At the revM11 level, CuGe2P3 (Cc) shows a calculated smallest direct gap of 5.244 eV. In experiments on CuGe2P3 (E1, F-43m), the optical gap is 0.9 eV (powder, 300 K, diffuse reflection). At the rVV10 level, monoclinic C$_{6}$H$_{5}$ClN$_{2}$O$_{2}$ (Pc) shows a calculated smallest direct gap of 1.603 eV. At the LDA level, hexagonal BiK$_{3}$ (P6$_{3}$/mmc) (remark: doubtful: the gap is so narrow that the bands may be crossed or inverted) shows a calculated smallest direct gap of 0.139 eV. According to GLLB-SC, tetragonal BrC$_{2}$CsN$_{2}$Pd (I4/mmm) (under 8 GPa pressure) has a calculated smallest direct gap of 0.724 eV.